* WF6/hydroxylated α-Al2O3(0001), bridging OH density 15.3 nm⁻², non-dissociative adsorption, θ = 0.73 nm⁻²: r2SCAN+rVV10 (remark: a bond of the surface opens) deformation energy of the surface 1.74 eV, deformation energy of the adsorbate 3.14 eV, interaction energy of the deformed adsorbate and surface -5.77 eV, nonlocal dispersion term of the adsorption energy -0.41 eV
* CF3 on the bare iridium (111) surface, non-dissociative adsorption, θ = 0.98 nm⁻²: r2SCAN+rVV10 deformation energy of the surface 0.12 eV, deformation energy of the adsorbate 0.30 eV, interaction energy of the deformed adsorbate and surface -2.87 eV, nonlocal dispersion term of the adsorption energy -0.28 eV, zero-point energy change on adsorption 0.03 eV, highest harmonic wavenumber of the adsorbate 1024 cm-1
* ZnEt2 adsorbed on AlN(0001), with NH2 on three in four of the top Al atoms and NH3 on the rest, coverage 1.00 per nm², intact: r2SCAN+rVV10 (remark: the slab has an unscreened polarization field) deformation energy of the surface 0.03 eV, deformation energy of the adsorbate 0.05 eV, interaction energy of the deformed adsorbate and surface -0.66 eV, nonlocal dispersion term of the adsorption energy -0.36 eV
* TaCl5 adsorbed on Si(100)-(2×1), with one H on each dimer atom, coverage 0.85 per nm², intact: r2SCAN+rVV10 deformation energy of the surface 0.08 eV, deformation energy of the adsorbate 0.19 eV, interaction energy of the deformed adsorbate and surface -1.02 eV, nonlocal dispersion term of the adsorption energy -0.44 eV, zero-point energy change on adsorption 0.01 eV, highest harmonic wavenumber of the adsorbate 405 cm-1